crystal, case, theory, remark, C_Q(¹⁷O) [MHz]
a-InGaZnO4 (cooling rate 270 K/ps), "O atom (bonded to 1 In and 2 Ga; 2.37 Å from the defect) at interstitial H (charge -1; as a hydroxyl; nearest metals Zn at 2.1 Å, Ga at 2.3 Å, Ga at 2.5 Å, In at 2.9 Å and In at 3.2 Å)", LAK on r2SCAN geometries, "such values missed their lab check; a learned potential made the glass; metals trap two of the electrons, and in HSE06 such forms are almost never as stable as charge +1; includes a lasting rearrangement of the glass", 4.00